| crystal | case | method | remark | result |
|---|---|---|---|---|
| reaction iPr-amd* → CH3CH(CH3)NC(CH2)NCH(CH3)CH3* + H* on Co/Si-terminated CoSi2(110) | iPr-amd: N,N'-diisopropylacetamidinate | harmonic transition-state theory on r2SCAN+rVV10//rev-vdW-DF2 | the same calculation in rev-vdW-DF2 missed its lab check on barriers | log10(k1/s⁻¹), forward step, T = 200 °C 4.2; log10(k1/s⁻¹), forward step, T = 300 °C 5.6; log10(k1/s⁻¹), forward step, T = 400 °C 6.7; 300 °C reverse rate constant per site at unit coverages, log10(k/s⁻¹) 6.4 |
| surface reaction CH2OH_ads → CH2_ads + OH_ads on Ni2Al3(10-11), Al termination | - | harmonic transition-state theory on RPBE//rev-vdW-DF2 | - | log10(k1/s⁻¹), forward step, T = 200 °C 8.5; log10(k1/s⁻¹), forward step, T = 300 °C 9.4; log10(k1/s⁻¹), forward step, T = 400 °C 10.1; 300 °C reverse rate constant per site at unit coverages, log10(k/s⁻¹) -7.4 |
| reaction Ru(tmm)(CO)3* + O* → Ru(CO)3* + CH2C(CH2)CH2O* on Ru(10-11) | tmm: trimethylenemethane | harmonic transition-state theory on rev-vdW-DF2 | this method missed its lab check on barriers; only an estimate, as no saddle converged | log10 of the forward rate constant in site⁻¹ s⁻¹ at 200 °C and unit coverages -4.4; log10 of the forward rate constant in site⁻¹ s⁻¹ at 300 °C and unit coverages -1.4; log10 of the forward rate constant in site⁻¹ s⁻¹ at 400 °C and unit coverages 0.8 |
| the reaction (Cp)* → cyclo[CCHCHCHCH]* + H* on Si-terminated PtSi(011) (axes b < a < c) precovered with 15.8 Si per nm² | 1.58 nm² cell | harmonic transition-state theory on RPBE//rev-vdW-DF2 | the surface itself rearranges; the layer rearranges into a higher form than its reference, and a lower one may exist; an adsorbed state may be short-lived; the search may have missed a lower arrangement of the layer | log10(k1/s⁻¹), forward step, T = 200 °C 2.5; log10(k1/s⁻¹), forward step, T = 300 °C 4.7; log10(k1/s⁻¹), forward step, T = 400 °C 6.3 |
| the reaction AlBr* → Al* + Br* on Al-terminated D023-ZrAl3(110) | - | harmonic transition-state theory on rev-vdW-DF2 | this method missed its lab check on barriers | log10(k1/s⁻¹), forward step, T = 200 °C 10.0; log10(k1/s⁻¹), forward step, T = 300 °C 10.4; log10(k1/s⁻¹), forward step, T = 400 °C 10.7; 300 °C reverse rate constant per site at unit coverages, log10(k/s⁻¹) 7.0; log10 of the fraction of gas-phase collisions with the surface that lead to reaction at 300 °C 0.0 |
| Al(N(CH3)2)3* → Al(N(CH3)2)2* + N(CH3)2* on the mixed Al/Sc-terminated (111) surface of Al3Sc with 7.9 Br/nm² preadsorbed | supercell area of 2.03 nm² | harmonic transition-state theory on r2SCAN+rVV10//rev-vdW-DF2 | the same calculation in rev-vdW-DF2 missed its lab check on clean surfaces' barriers; the surface itself rearranges; the layer rearranges into a higher form than its reference, and a lower one may exist; only an estimate, as no saddle converged; may be too fast, as any rise to the separated fragments isn't counted | log10(k1/s⁻¹), forward step, T = 200 °C -12.1; log10(k1/s⁻¹), forward step, T = 300 °C -8.1; log10(k1/s⁻¹), forward step, T = 400 °C -5.3; log10(reaction probability per collision from the gas) at 300 °C, site blocking by the layer ignored -18.8 |
| iodine loss from adsorbed MoO2I2 (MoO2I2* → MoO2I* + I*) on the Mo/Si-terminated (110) slab of tetragonal MoSi2 | - | harmonic transition-state theory on optB88-vdW//rev-vdW-DF2 | the same calculation in rev-vdW-DF2 missed its lab check on barriers; it probably has a faster way to split | log10(k1/s⁻¹), forward step, T = 200 °C 10.5; log10(k1/s⁻¹), forward step, T = 300 °C 10.8; log10(k1/s⁻¹), forward step, T = 400 °C 11.1; 300 °C reverse rate constant per site at unit coverages, log10(k/s⁻¹) 11.3; log10 of the fraction of gas-phase collisions with the surface that lead to reaction at 300 °C 0.0 |
| the reaction Rh(EtCp)(cod)* + O* → Rh(cyclo[C(CHCH3)CHCHCHCH])(cod)* + OH* on Rh(111) precovered with 7.6 O per nm² | 1.57 nm² cell, cod: 1,5-cyclooctadiene | harmonic transition-state theory on rev-vdW-DF2 | this method missed its lab check on clean surfaces' barriers; includes a transfer of charge that depends on the cell, and is probably overstated; the layer has a lower arrangement that the search missed; the search may have missed a lower arrangement of the layer; a lower minimum lies just before the saddle; may be too fast, as any rise to the separated fragments isn't counted | log10 of the forward rate constant in site⁻¹ s⁻¹ at 200 °C and unit coverages 6.6; log10 of the forward rate constant in site⁻¹ s⁻¹ at 300 °C and unit coverages 7.6; log10 of the forward rate constant in site⁻¹ s⁻¹ at 400 °C and unit coverages 8.4 |
| splitting of surface-bound CoCl2 into surface-bound CoCl and Cl on the Al/Co-terminated (110) face of CoAl already carrying 5.5 C2H5 adsorbates per square nanometer | supercell area of 0.91 nm² | harmonic transition-state theory on RPBE//rev-vdW-DF2 | the layer rearranges into a higher form than its reference, and a lower one may exist; the saddle has no imaginary mode on a rigid slab; the search may have missed a lower arrangement of the layer | log10(k1/s⁻¹), forward step, T = 200 °C 13.0; log10(k1/s⁻¹), forward step, T = 300 °C 13.1; log10(k1/s⁻¹), forward step, T = 400 °C 13.1 |
| loss of one H atom from adsorbed H2O to the Mo(321) surface, leaving OH* and H*, at a CO precoverage of 9.0 per nm² | supercell area of 1.11 nm² | harmonic transition-state theory on r2SCAN+rVV10//rev-vdW-DF2 | the same calculation in rev-vdW-DF2 missed its lab check on clean surfaces' barriers; the layer rearranges into a higher form than its reference, and a lower one may exist; the layer has a lower arrangement that the search missed; the search may have missed a lower arrangement of the layer | log10(k1/s⁻¹), forward step, T = 200 °C 3.2; log10(k1/s⁻¹), forward step, T = 300 °C 5.0; log10(k1/s⁻¹), forward step, T = 400 °C 6.2 |
| the reaction Al(CH3CH(CH2)CH3)2(Cp)* → Al(CH3CH(CH2)CH3)(Cp)* + CH3CH(CH2)CH3* on Al/Cu-terminated θ-CuAl2(101) | - | harmonic transition-state theory on optB88-vdW//rev-vdW-DF2 | the same calculation in rev-vdW-DF2 missed its lab check on barriers | log10(k1/s⁻¹), forward step, T = 200 °C 7.5; log10(k1/s⁻¹), forward step, T = 300 °C 8.3; log10(k1/s⁻¹), forward step, T = 400 °C 8.9; 300 °C reverse rate constant per site at unit coverages, log10(k/s⁻¹) 7.0; log10 of the fraction of gas-phase collisions with the surface that lead to reaction at 300 °C 0.0 |
| CH3CH2I* → CH3CHI* + H* on Ir(111) already carrying 11.6 × 10¹⁴ F adatoms/cm² | supercell area of 1.03 nm² | harmonic transition-state theory on rev-vdW-DF2 | this method missed its lab check on clean surfaces' barriers | log10(k1/s⁻¹), forward step, T = 200 °C 4.9; log10(k1/s⁻¹), forward step, T = 300 °C 6.1; log10(k1/s⁻¹), forward step, T = 400 °C 7.0; 300 °C reverse rate constant per site at unit coverages, log10(k/s⁻¹) 5.2 |
| reaction Al(CH3)2(Cp)* → Al(CH3)2* + (Cp)* on Al-terminated RuAl(100) | - | harmonic transition-state theory on r2SCAN+rVV10//rev-vdW-DF2 | the same calculation in rev-vdW-DF2 missed its lab check on barriers; an adsorbate's ring lies on the surface, and has nearly left its metal | log10(k1/s⁻¹), forward step, T = 200 °C 11.8; log10(k1/s⁻¹), forward step, T = 300 °C 12.2; log10(k1/s⁻¹), forward step, T = 400 °C 12.4 |
| dissociation step H2(ad) → 2 H(ad) on tetragonal WSi2(112) with Si termination and 9.6 × 10¹⁴ preadsorbed H atoms per cm² | supercell area of 1.24 nm² | harmonic transition-state theory on RPBE//rev-vdW-DF2 | - | log10(k1/s⁻¹), forward step, T = 200 °C -5.8; log10(k1/s⁻¹), forward step, T = 300 °C -3.2; log10(k1/s⁻¹), forward step, T = 400 °C -1.4; log10(reaction probability per collision from the gas) at 300 °C, site blocking by the layer ignored -15.2 |
| the reaction CoH(PF3)3* → Co(PF3)3* + H* on Co(0001) | - | harmonic transition-state theory on rev-vdW-DF2 | this method missed its lab check on barriers | log10(k1/s⁻¹), forward step, T = 200 °C 10.1; log10(k1/s⁻¹), forward step, T = 300 °C 10.5; log10(k1/s⁻¹), forward step, T = 400 °C 10.8 |
| CHCCHCH2CHC(a) → CCHCH2CHC(a) + CH(a) on the platinum (111) surface | - | harmonic transition-state theory on RPBE//rev-vdW-DF2 | the saddle has no imaginary mode on a rigid slab | log10(k1/s⁻¹), forward step, T = 200 °C 2.8; log10(k1/s⁻¹), forward step, T = 300 °C 4.6; log10(k1/s⁻¹), forward step, T = 400 °C 5.9; 300 °C reverse rate constant per site at unit coverages, log10(k/s⁻¹) -2.7 |